Calculated properties

CaCuW2O8 in P-1 by r2SCAN+U -> atomic volume 13 Å3/atom
Ba2CaPt in Pnna by r2SCAN meta-GGA -> ρλ figure of merit along the worst transport axis 95.5 ×10⁻¹⁶ Ω m²
Sr2Ca2Bi2Se in I4/mmm by r2SCAN+rVV10 shifted to the HSE06 gap -> refractive index for 589 nm light polarised normal to the c axis 3.74, refractive index nc at 589 nm 3.87
C18H10F4I2OS in P-1 by r2SCAN+rVV10 -> mean Bader basin volume V_Bader of C 10.6 Å³, mean Bader basin volume V_Bader of H 6.6 Å³, mean Bader basin volume V_Bader of O 17.0 Å³, mean Bader basin volume V_Bader of S 17.3 Å³, mean Bader basin volume V_Bader of I 42.7 Å³, mean Bader basin volume V_Bader of F 15.7 Å³